Simulation summary

* BaAs2 [Pc], (010)-oriented surface, terminated by a half layer of Ba over 2 As, Ba and As, from the bulk band edges: HSE06 ionisation energy 3.20 eV
* Nb3MnO6 [C2/m]: r²SCAN nearest-neighbour Nb–O distance 2.00 angstrom, nearest-neighbour Mn–O distance 2.22 angstrom
* La2Y3Pd2 [C2/m], (20-1) surface, ending in La over La and, on the other side, ending in Y over Pd: r²SCAN mean surface energy γ 0.90 J/m^2, average isotropic surface stress (positive = tensile) 0.4 N/m
* rock-salt yttrium monoantimonide, (111)-oriented surface, terminated by a half layer of Y over Sb: r2SCAN+rVV10 work function 2.31 eV
* AgCu2NbSe4 [P-42m], Cu on Ag's site, in the growth that favours it most: r2SCAN+rVV10 with HSE06 band edges charge-state 0 formation energy (EF at the VB maximum) 0.12 eV
* ordered Ga0.25Al0.75P [P-43m], Si atom occupying an Al lattice site, at the defect's most favorable μ limit: r2SCAN with HSE06 band edges charge-state +1 formation energy (EF at the VB maximum) -1.23 eV, charge-state 0 formation energy (EF at the VB maximum) 0.93 eV, charge-state -1 formation energy (EF at the VB maximum) 3.94 eV
* W0.949Hf0.051S2 [R3m], randomly mixed alloy: r2SCAN+rVV10 (remark: The semilocal gap was 0.12 eV narrower at other k-points than at the end members' valleys, so the gap is too wide by about that) volume per atom 18.2 Å³ per atom
* zinc monosulfide [P3m1], H interstitial: r2SCAN with HSE06 band edges (+1/-1) level relative to the valence band maximum 2.15 eV, (+1/-1) level's depth below the conduction band minimum 1.23 eV
* monoclinic zirconium(IV) oxide, defect pair of an Al atom occupying a Zr lattice site and a N atom occupying an O lattice site: HSE06 M_tot (q = +3) 1 μB, M_tot (q = +2) 0 μB, M_tot (q = -2) 0 μB
* AlZnIr2Ni2Ti2 [P-4m2], (112)-oriented surface, terminated by AlZnIr2Ni2Ti2 over AlZnIr2Ni2Ti2: r²SCAN mean in-plane tensile surface stress 2.7 N/m
* D03 W3Ta, (110)-oriented surface, terminated by W3Ta over W3Ta: r²SCAN surface energy 3.38 J/m^2
* SnTe3O8 [Ia-3], Sn-on-Te antisite: r2SCAN with HSE06 band edges (remark: further charges may be stable) full width at half maximum of the emission band at 300 K for hole capture at charge -1 0.63 eV
* Ga4CdSb4Se [R3m], In atom occupying a Cd lattice site, at the defect's most favorable μ limit: r2SCAN+rVV10 with HSE06 band edges formation energy with the Fermi level at midgap 0.38 eV
* magnesium selenide [R3m], (11-20)-oriented surface, terminated by MgSe over MgSe: r2SCAN+rVV10 surface energy 0.61 J/m^2
* Lu0.5Sc0.5VO4 [I41/amd], randomly mixed alloy: HSE06 computed band gap with SOC 4.30 eV, computed Eg bowing factor 0.08 eV
* ternary skutterudite Rh2Ge3Se3 [R-3], (01-12)-oriented surface, terminated by 2 Ge over 2 Se, from the bulk band edges: HSE06 ionisation energy 4.78 eV
* grossite monocalcium dialuminate, (100)-oriented surface, terminated by O over Al: r²SCAN outward shift δz of outer O atoms with respect to mid-slab -0.20 angstrom
* lutetium orthoniobate [P2/c], (11-1)-oriented surface, terminated by O over 2 O, from the bulk band edges: HSE06 ionisation energy 8.27 eV
* Nb3MnS6 [P6322], (0001)-oriented surface, terminated by a half layer of Mn over 3 S: r²SCAN mean in-plane tensile surface stress -0.1 N/m
* Al3RuZr2 [P63/mmc], (10-11)-oriented surface, terminated by a half layer of Ru over 2 Al: r²SCAN outward shift δz of outer Ru atoms with respect to mid-slab -0.51 angstrom
* chalcopyrite BeGeAs2, (101)-oriented surface, terminated by a half layer of As over Be, from the bulk band edges: HSE06 ionisation energy 4.88 eV
* Sr2(CN2)Cl2 [C2/m], Sr vacancy: r2SCAN with HSE06 band edges spectral width of the emission at T = 300 K (e⁻ capture, initial q = -1) 0.60 eV
* pyrite platinum diphosphide, Si atom occupying a P lattice site, at the defect's most favorable μ limit: r2SCAN with HSE06 band edges charge-state 0 formation energy (EF at the VB maximum) 0.83 eV, charge-state -1 formation energy (EF at the VB maximum) 0.83 eV
* double perovskite strontium aluminum tantalate [Fm-3m], (100)-oriented surface, terminated by AlTaO4 over Sr2O2, from the bulk band edges: HSE06 EA 1.75 eV